1. Ga3InTe4 in P3m1: r2SCAN+rVV10 ρ_calc 5.46 g cm⁻³, signed distance to the hull of all other phases (positive above) 17 meV per atom, cohesion energy 3.12 eV/atom
2. Gd4BaSi3O13 in P6_3: r²SCAN ρ_calc 6.34 g cm⁻³, signed distance to the hull of all other phases (positive above) 4 meV per atom, cohesion energy 6.78 eV/atom
3. BePo in P63mc: r²SCAN ρ_calc 7.16 g cm⁻³, signed distance to the hull of all other phases (positive above) 6 meV per atom, cohesion energy 3.11 eV/atom [observed: BePo (sphalerite, F-43m): density = 7.3 g/cm³]
4. AlLi3GeSe5 in Pna2_1: r²SCAN ρ_calc 3.62 g cm⁻³, signed distance to the hull of all other phases (positive above) 3 meV per atom, cohesion energy 3.53 eV/atom
5. Cs16W7O29 in P1: r²SCAN ρ_calc 4.92 g cm⁻³, signed distance to the hull of all other phases (positive above) 21 meV per atom, cohesion energy 5.17 eV/atom
6. NbGa5La3O14 in C2: r²SCAN ρ_calc 5.90 g cm⁻³, signed distance to the hull of all other phases (positive above) 47 meV per atom, cohesion energy 5.88 eV/atom
7. Cu3Au-type Pt3Mg: PBEsol ρ_calc 16.93 g cm⁻³, total density of states (TDOS) at EF 0.92 per eV per atom
8. CaMg3ZnO5 in R3m: r2SCAN+rVV10 ρ_calc 4.23 g cm⁻³, signed distance to the hull of all other phases (positive above) 73 meV per atom, cohesion energy 5.09 eV/atom
9. Ac5BaSb2Te4 in P4/mmm: r2SCAN+rVV10 ρ_calc 7.30 g cm⁻³, signed distance to the hull of all other phases (positive above) 11 meV per atom, cohesion energy 4.85 eV/atom, total density of states (TDOS) at EF 0.38 per eV per atom
10. Ac4SiP2Se in P4/mmm: r2SCAN+rVV10 ρ_calc 7.03 g cm⁻³, signed distance to the hull of all other phases (positive above) 34 meV per atom, cohesion energy 5.35 eV/atom, total density of states (TDOS) at EF 0.17 per eV per atom
11. GaNaSe2 in Fdd2: r2SCAN+rVV10 ρ_calc 4.17 g cm⁻³, cohesion energy 3.39 eV/atom
12. HfLuN2 in R-3m: PBEsol ρ_calc 13.14 g cm⁻³, signed distance to the hull of all other phases (positive above) -18 meV per atom, total density of states (TDOS) at EF 0.21 per eV per atom
13. Tl2Ta7C6 in P-3m1: r²SCAN ρ_calc 14.49 g cm⁻³, signed distance to the hull of all other phases (positive above) 105 meV per atom, cohesion energy 7.55 eV/atom, total density of states (TDOS) at EF 0.27 per eV per atom
14. lanthanum in Fm-3m: r2SCAN+rVV10 ρ_calc 6.24 g cm⁻³, signed distance to the hull of all other phases (positive above) 66 meV per atom, cohesion energy 4.16 eV/atom, total density of states (TDOS) at EF 1.37 per eV per atom [observed: La (P63/mmc): cohesive energy = 427 kJ/mol (enthalpy of atomization); La (α, P63/mmc): density = 6.19 g/cm³]
15. K2Br in P6_3/mmc: r2SCAN+rVV10 ρ_calc 1.83 g cm⁻³, signed distance to the hull of all other phases (positive above) 74 meV per atom, cohesion energy 2.35 eV/atom, total density of states (TDOS) at EF 0.27 per eV per atom
16. In2PtCa in Cmcm: r²SCAN ρ_calc 8.51 g cm⁻³, signed distance to the hull of all other phases (positive above) -52 meV per atom, cohesion energy 3.96 eV/atom, total density of states (TDOS) at EF 0.40 per eV per atom